Simulation summary

We ran DFT (r2SCAN) on hexagonal Au5Sr (space group P6/mmm, No. 191) and found that its minimum Au–Au interatomic distance is 2.82 Å and its Sr–Au nearest-neighbor distance is 3.27 Å.
We ran DFT (r2SCAN) on LaHfGe3 (space group P63/mmc) and found that its minimum Ge–Ge interatomic distance is 2.53 Å, its Hf–Ge nearest-neighbor distance is 2.72 Å and its La–Ge nearest-neighbor distance is 3.23 Å.
We ran DFT (r2SCAN) on tetragonal RuMgSbO6 (space group P4_2nm, No. 102) and found that its Ru–O nearest-neighbor distance is 1.93 Å, its Sb–O nearest-neighbor distance is 1.98 Å and its Mg–O nearest-neighbor distance is 2.05 Å.
We ran DFT (r2SCAN) on orthorhombic ZnAu14Pt (space group Amm2, No. 38) and found that its Au–Zn nearest-neighbor distance is 2.84 Å, its minimum Au–Au interatomic distance is 2.85 Å and its Pt–Au nearest-neighbor distance is 2.85 Å.
We ran r2SCAN+rVV10 on orthorhombic In2Tl2TeSe3 (space group Fmm2, No. 42) and found that its In–Se nearest-neighbor distance is 2.62 Å, its In–Te nearest-neighbor distance is 2.80 Å and its Tl–Se nearest-neighbor distance is 3.47 Å.
When orthorhombic Pd6CrV2 (space group Fmmm, No. 69) is calculated with DFT (r2SCAN), the V–Pd nearest-neighbor distance is 2.68 Å and the Cr–Pd nearest-neighbor distance is 2.69 Å.
We ran DFT (r2SCAN) on rhombohedral Ir12BaB6 (space group R-3m, No. 166) and found that its Ir–B nearest-neighbor distance is 2.22 Å and its Ba–B nearest-neighbor distance is 3.37 Å.
We ran DFT (r2SCAN) on tetragonal InZrHf2 (space group I4/mmm, No. 139) and found that its minimum Hf–Hf interatomic distance is 3.06 Å and its Zr–In nearest-neighbor distance is 3.06 Å.